DFT results

With PBEsol, we obtain for a (001)-oriented film of Mn₃Co₂ (about 9 Å thick ({11-21} on the underlying hexagonal axes), with Ni for the outermost Co) (remark: doubtful) an electron work function of 4.5 eV.
With PBEsol, we obtain for Cs₂K₂Mg₄SbAs₃ (I4mm) a bulk modulus of 22 GPa.
Calculations on a neutral Bi vacancy defect in AgInBi (F4̄3m) (24-atom cell) with r²SCAN yield a near-Fermi-level density of states (DOS, window half-width ≈ 0.4 eV) of 0.451 states/eV per atom.
Calculations on a (110)-oriented film of MgTiZn₂ (about 9 Å thick, with Al for the outermost Mg) with r²SCAN yield a near-Fermi-level density of states (DOS, window half-width ≈ 0.2 eV) of 0.563 states/eV per atom.
With r²SCAN, we obtain for LiZrRhPb (F-43m) a formation energy per atom of -0.6 eV/atom.
With PBEsol, we obtain for the (001) surface of CoPd₂ (I4/mmm) (11.1 Å film) a surface energy σ of 1.8 J m⁻².
With r²SCAN, we obtain for a two-dimensional crystal of BiIn₃Te₆ (P2₁/m) (1 layer) an ionization potential of 4.6 eV.
With LDA, we obtain for a neutral In vacancy defect in ordered In₀.₂₅Ga₀.₇₅S (R3m) (32-atom cell, from the pure elements) (remark: doubtful: it includes the strain energy of another functional's geometry) an energy of formation of 3.3 eV.
With MACE-MPA-0 (machine-learned potential), we obtain for CoPtNi₂ (I4̄m2) a C44 of 133.3 GPa, a Poisson's ratio (Hill) of 0.291, a v_L (polycrystal) of 5.423 km/s, an aggregate shear-wave velocity V_S of 2.945 km/s and a θ_D from the mean sound velocity of 424.2 K.
With PBEsol, we obtain for Co₄Pt₂Cu (R3̄m) a total magnetic moment per atom of 1.1 μB per atom.
With HISS, we obtain for the (112̄0) surface of Pd₂NiAu (R3̄m) (9.6 Å film) an electron work function of 4.6 eV.
With HSE06, we obtain for La₄AlInO (I4mm) a cell volume per atom of 30 Å3/atom.